When cyclo[C(CH$_2$CH$_3$)(SiI$_3$)CHCHCHCH](ads) → cyclo[C(CH$_2$CH$_3$)(SiI$_2$)CHCHCHCH](ads) + I(ads) over Si-terminated NiSi$_2$ (111) is calculated with optB88-vdW//rev-vdW-DF2 (remark: not checked against measurements), the reaction energy (each species adsorbed separately) is -1.18 eV.
When a layer of surface-bound CHC on (010)-oriented NiSi with nickel–silicon termination (unit cell with b < a < c) (1.16 nm² surface supercell) is calculated with r2SCAN+rVV10//rev-vdW-DF2 (remark: not checked against measurements; the surface itself rearranges; at best metastable in rev-vdW-DF2; may be far too high, as forms that rebuild the surface were set aside), the mean formation energy per adsorbate (12.1 per nm², against CH4(g) and H2(g)) is 4.36 eV.
We ran harmonic transition-state theory on r2SCAN+rVV10//rev-vdW-DF2 on the elementary step NH$_2$* + O* → NH* + OH* on Rh(111) (remark: the same calculation in rev-vdW-DF2 missed its lab check on barriers; the slab's lower magnetic state isn't used) and found that its log10 of the forward rate constant in s⁻¹ (200 °C, per site at unit coverages) is 0.5, its log10 of the forward rate constant in s⁻¹ (300 °C, per site at unit coverages) is 2.7, its log10 of the forward rate constant in s⁻¹ (400 °C, per site at unit coverages) is 4.3 and its log10 of the backward rate constant in s⁻¹ (300 °C, per site at unit coverages) is 1.6.
We ran r2SCAN+rVV10//rev-vdW-DF2 on atomic H adsorbed on Si-terminated tetragonal MoSi2(112) precovered with 2.4 N(CH3)2 per nm² (1.24 nm² surface supercell) (remark: the same calculation in rev-vdW-DF2 missed its lab check on clean surfaces) and found that its formation energy (against H2(g)) is -0.45 eV and its change in adsorption energy from the clean surface (positive if weaker) is 0.18 eV.